With r2SCAN meta-GGA, we obtain for the (11-20) face of trigonal Ag2AuIn (space group P3m1, No. 156) (9.0 Å film) a ⟨dNN⟩ of 2.797 Å, a film thickness (nucleus to nucleus) of 8.616 Å and a minimum nearest-neighbour distance of 2.736 Å.
With DFT (PBEsol), we obtain for the (0001) surface of rhombohedral NdOF (space group R-3m) (6.5 Å film) a ⟨dNN⟩ of 2.365 Å, a film thickness (nucleus to nucleus) of 4.683 Å and a minimum nearest-neighbour distance of 2.333 Å.